Q: What does DFT-PBEsol give for Ni$_{4}$HfCaSi$_{4}$ (C2/m, No. 12) (-2% strain applied along the [100] axis)?
A: The electronic density of states near the Fermi level (within about 0.2 eV) is 0.563 states/eV per atom, the energy relative to the unstrained structure is 2.733 meV per atom and the tension-positive uniaxial stress is -3.187 GPa.